{"formula": "bixbyite Y2O3", "case": "(Ge_Y + Hf_Y) complex, net charge 0, on 6-fold Y (Y–O distance 2.28 Å) and 6-fold Y (Y–O distances 2.25 to 2.33 Å) sites", "xc": "r2SCAN", "atoms-in-molecules (AIM) charge of one yttrium atom 4.5 Å from the defect's center [e]": 2.20, "atoms-in-molecules (AIM) charge of one yttrium atom 4.6 Å from the defect's center [e]": 2.19, "atoms-in-molecules (AIM) charge of one yttrium atom 5.2 Å from the defect's center [e]": 2.20}